zinc-blende Ge0.5Si0.5, W-for-Ge substitution (WGe), ordered configuration, charge state 0, spin S = 2/2, n_def = 1 × 10²⁰ cm⁻³ / HSE06 (partly with r2SCAN force constants) + T-matrix and Boltzmann transport (remark: the same calculation in r2SCAN missed its lab check; leaves out scattering by the defect's spin or reorientation; from a small supercell, whose images affect the defect strongly; the real, disordered material conducts heat much less well) / average phonon-defect scattering rate at 0.5 THz due to the mass difference only 0.023 ns⁻¹ / average phonon-defect scattering rate at 1 THz due to the mass difference only 0.49 ns⁻¹ / average phonon-defect scattering rate at 1.5 THz due to the mass difference only 4.3 ns⁻¹ / average phonon-defect scattering rate at 2 THz due to the mass difference only 50 ns⁻¹ / average phonon-defect scattering rate at 3 THz due to the mass difference only 57 ns⁻¹ / average phonon-defect scattering rate at 4 THz due to the mass difference only 36 ns⁻¹
gaseous BeH2, name: beryllium dihydride / ωB97X-D3(BJ) / beryllium–hydrogen distance (centre to ligand) 1.338 angstrom / angle H-Be-H 180 °
rutile TiO2 with 4 Sc_Ti and 2 V_O per 8-f.u. cell, lowest-energy config. found, stress = 0, SG P1, ideal rutile axes, a ≤ b / PBEsol (remark: not checked against measurements; the rutile cell is probably only metastable) / mean Z*aa(Sc) 3.53 e / average Born effective charge of Sc along the b axis 4.11 e / mean cc component of the Born effective charge tensor of Sc 4.34 e / mean Z*aa(Ti) 4.84 e / average Born effective charge of Ti along the b axis 5.25 e / mean cc component of the Born effective charge tensor of Ti 5.15 e
wurtzite CdS, Co interstitial defect (Co(i)) / DD-RSH-CAM (remark: a lower state may be missing; this method missed its lab check on levels) / zero-phonon line for hole capture in charge state +1 2.29 eV / E_rel (h⁺ capture at q = +1) 0.63 eV / emission peak energy for radiative hole capture in charge state +1 1.67 eV / emission linewidth at 300 K for hole capture by the +1 charge state 0.44 eV
AlN, N vacancy (VN), ground-state structure at each charge state q / r2SCAN (remark: the spin is unsure; not checked against measurements) / lowest of the three principal elastic dipole components, charge -1, Fermi level pinned to the VBM (positive = lattice dilation) -4.8 eV / elastic dipole tensor, middle principal component, q = -1, EF at VBM, positive if the defect expands the lattice -0.6 eV / maximum principal elastic dipole, charge -1, EF − E_VBM = 0 (positive for expansion) 10.9 eV
amorphous In-Ga-Zn oxide (In:Ga:Zn = 5:1:3), O atom (neighbours In at 2.06 Å (which has 6 O), In at 2.07 Å (5 O), In at 2.08 Å (5 O)), defect-free, quenched sample 3, 1 eV broadening, energy scale calibrated to ZnO's measured peak / r2SCAN with half a core hole (remark: not checked against measurements; a learned potential made the glass) / O K-edge XAS peak cross-section (1st of 3 peaks) 0.72 Mb / σ_peak (O K-edge, 2nd of 3 peaks) 1.13 Mb / peak absorption cross section σ_peak at the oxygen K edge (3rd peak out of 3) 0.88 Mb
amorphous 4:1:1 indium-gallium-zinc oxide, O atom (bonded to 3 In and 1 Zn at 1.98 to 2.48 Å), quenched, defect-free, sample ID 1 / r2SCAN with semicore states (remark: such values missed their lab check; a learned potential made the glass) / electric quadrupole coupling constant C_Q of the O-17 nucleus 3.10 MHz
NiAl (Pm-3m), free-standing 0.61 nm thick (110) film, 3 atomic layers, with 8.6 H atoms/nm² adsorbed in an ordered layer on the top face / r2SCAN / relaxed interlayer distance between layers 1 and 2 from the top 2.006 angstrom / relaxed interlayer distance between layers 2 and 3 from the top 2.025 angstrom
hydrogen-covered Si(001)-(2×1) surface, apart from the reaction site, with one phosphorus atom directly underneath that site, reaction Ge2H6(g) → GeH3* + GeH3* (dissociative adsorption) at the two atoms of one dimer (bare Si and bare Si), 2.36 nm² surface cell / transition-state theory on RPBE//r2SCAN+rVV10 (remark: r2SCAN+rVV10 missed its lab check on barriers; a lower path may exist) / log10(rate/s⁻¹) per free site from the gas at 1 Torr, 400 °C -5.1 / log10(rate/s⁻¹) per free site from the gas at 1 Torr, 600 °C -3.3 / log10(rate/s⁻¹) per free site from the gas at 1 Torr, 800 °C -2.2 / log10(rate/s⁻¹) per free site from the gas at 1 Torr, 1000 °C -1.4
lutetium-doped Al0.83Sc0.17N, hexagonal BN-like polymorph with planarity enforced, 8.33% cation-site doping, zero stress, one Al36Sc8Lu4N48 special quasirandom structure (SQS) / HSE06 on r2SCAN+rVV10 geometries (remark: not checked against measurements) / ΔE relative to wurtzite 137.4 meV per formula unit
rutile GeO2 (P42/mnm), N-for-O substitution adjacent to an O vacancy (NO–VO), charge +2, spin 1/2, about C2v symmetry, nucleus: O with 3 Ge at 1.88 to 1.90 Å, 3.21 Å from the atom with the most spin, mean of 2 alike / r2SCAN on HSE06 geometries / CQ(¹⁷O) 7.79 MHz / net spin within the atom's Voronoi cell 0.002 electrons
pristine W(110), O atom (in CO; bonded to C, and to W of the surface) of the adsorbed product of the step Ru(dmbd)(CO)3 → Ru(dmbd)(CO)2* + CO* (dmbd = 2,3-dimethylbutadiene), adsorbate coverage of 0.88 per nm² / r2SCAN+rVV10 (remark: the product may have lower forms) / internuclear distance of the oxygen-carbon bond 1.25 angstrom / d(O–W_surf) 2.27 angstrom / z − z(top heavy atom of the adsorbate-free surface) 2.2 angstrom
interstitial O in amorphous In-Ga-Zn oxide (In:Ga:Zn = 2:1:2), at a site where it rests at charge 0 as a peroxide ion, with O bonded to Ga at 2.05 Å, In at 2.24 Å, and O bonded to Ga at 1.91 Å, In at 2.21 Å, Fermi level at the conduction band minimum, against ½O2 / r2SCAN (remark: a learned potential made the glass; not checked against measurements, and a related check on crystals missed; a single hole may be bound too weakly; one site in one model) / formation energy in charge state -1 0.34 eV
amorphous indium-zinc oxide (1:1 In:Zn), O atom (neighbours Zn at 1.94 Å (which has 3 O), Zn at 2.03 Å (4 O), Zn at 2.04 Å (4 O), In at 2.10 Å (5 O); 1.7 Å from the defect) at an O vacancy (charge +2; the missing O was bonded to 1 In and 3 Zn; nearest metals Zn at 2.0 Å, Zn at 2.2 Å, Zn at 2.5 Å, In at 2.6 Å and Zn at 3.4 Å), spectral broadening 1 eV, measured ZnO peak used as the energy calibration standard / LAK with a full core hole on r2SCAN geometries (remark: such values missed their lab check; a learned potential made the glass) / O K-edge onset energy (σ = 0.25 Mb) 531.91 eV / centroid energy of the O K-edge absorption spectrum between 528 and 548 eV 538.47 eV / photon energy of the 1st of 3 absorption maxima at the oxygen K edge 533.6 eV / position of the 2nd of 3 oxygen K-edge absorption peaks 536.2 eV / energy position of peak 3 of 3 in the O K-edge absorption spectrum 539.0 eV
amorphous Al2O3 with 7.2 OH per nm², (cyclopentadienyl)indium adsorbed, 1.11 nm² cell / transition-state theory on r2SCAN+rVV10 (remark: not checked against measurements; one patch of a glass that a learned potential made; the adsorbed molecule has a nearly broken bond; the slab has a lower form) / Arrhenius activation energy Ea,des for desorption of the intact molecule, T = 250 °C 0.87 eV / log10 of the desorption prefactor of the molecularly adsorbed species in s⁻¹ at 250 °C 16.7 / log10 of the first-order rate constant for molecular desorption in s⁻¹ at 150 °C 6.3 / log10 of the first-order rate constant for molecular desorption in s⁻¹ at 250 °C 8.3 / log10 of the first-order rate constant for molecular desorption in s⁻¹ at 350 °C 9.7 / log10 of the first-order rate constant for molecular desorption in s⁻¹ at 450 °C 10.6
aqueous complexation of [Ni(C2H7NO)(H2O)4]²⁺ by C2H7NO yielding [Ni(C2H7NO)2(H2O)2]²⁺ + 2 H2O, ligand, in any protonation state: ethanolamine / ωB97M-V/C-PCM//B3LYP-D4 with no outer waters (remark: the same calculation in ωB97M-V/SMD missed its lab check) / log10 of the association constant at 25 °C 7.7
gas-phase reaction GaH2F → GaH2 + F / a collision-limit estimate on r2SCAN-D4//PBE0-D3(BJ) (remark: not checked against measurements) / log10 of the upper limit to the high-pressure-limit rate constant (s⁻¹) at 200 °C -43.7 / log10 of the upper limit to the high-pressure-limit rate constant (s⁻¹) at 300 °C -33.2 / log10 of the upper limit to the high-pressure-limit rate constant (s⁻¹) at 400 °C -25.8
the Ti vacancy on Al-terminated L10 TiAl(100), ideal cut, lowest-energy termination / RPBE (remark: the same calculation in r2SCAN missed its lab check on pure metals' adatoms; its lowest form is Al vacancy plus Al on Ti's site; uses lower magnetic states in which it wasn't relaxed) / Em∥, migration barrier in the [010] direction 1.54 eV / E_f + Em, diffusion ∥ [010], stoichiometric, 300 °C 2.67 eV / migration energy perpendicular to [010] 1.64 eV / Arrhenius activation energy for diffusion (formation + migration) at right angles to [010], stoichiometric material at 300 °C 2.76 eV
diamond cubic Si (Fd-3m), F on Si's site, charge +1, F relaxed off the site, no free-carrier scattering, 1e20 defects/cm³ / r2SCAN + T-matrix and Boltzmann transport (remark: this method missed its lab check on dopants that give free carriers; rough, as an atom is too loosely held to be harmonic) / phonon thermal conductivity at 300 K with mean free paths limited to 20 nm by boundary scattering 11.9 W/(m K) / phonon thermal conductivity at 300 K with mean free paths limited to 100 nm by boundary scattering 19.7 W/(m K) / phonon thermal conductivity at 300 K with mean free paths limited to 1000 nm by boundary scattering 25.4 W/(m K)
monoclinic (P21/c) ZrO2 with Ti on 6.25% of the cation sites, clamped to the polar phase's (001) plane at 0% biaxial strain, in its own lowest orientation, one quasi-random Zr30Ti2O64 cell / r2SCAN+rVV10 (remark: not checked against measurements) / energy relative to the polar orthorhombic Pca2_1 film -31.9 meV per formula unit
Lu2Ni2Al (Immm), r2SCAN-relaxed structure, a < b < c / LAK / average carrier speed at the Fermi level 5.42 ×10⁵ m/s
gas-phase reaction Zr(OtBu)4 → Zr(OH)(OtBu)3 + Me2C=CH2 / PBE0-D3(BJ) (remark: not checked against measurements) / ΔH^‡(298 K), single step 245.9 kJ/mol / Δ‡S (one step, 298 K, 1 bar) -14 J/(mol K)
bare Ru(0001) surface, reaction Hf(NMe2)4 → C8H23HfN4* + H* (by C-H scission; Hf(NMe2)4 = tetrakis(dimethylamido)hafnium) at a full inhibitor layer of butylamine (bound by BuNH2 → C4H10N* + ½ H2; 2.5 per nm²), less one molecule per cell,, 1.57 nm² periodic slab, gas held at 10 Pa / transition-state theory on optB88-vdW//r2SCAN+rVV10 (remark: not checked against measurements; assumes that the H is carried off; with estimated vibrations) / log₁₀ of the net reaction rate per surface site (s⁻¹) at 150 °C, side reactions ignored 4.1 / log₁₀ of the net reaction rate per surface site (s⁻¹) at 250 °C, side reactions ignored 4.0 / log₁₀ of the net reaction rate per surface site (s⁻¹) at 350 °C, side reactions ignored 3.2
aqueous [Ru(C8H5O4)(OH)(H2O)4]⁺, octahedral, doublet, ligand bound by 1 carboxyl O, protonated at carboxyl O; ligand, in any protonation state: phthalate / ωB97M-V/SMD//B3LYP-D4 with no outer waters / HOMO energy -9.217 eV / lowest virtual orbital energy εL (possibly a diffuse state) -0.589 eV / implicit solvation energy -359.5 kJ/mol / dipole moment about the center of mass 14.85 D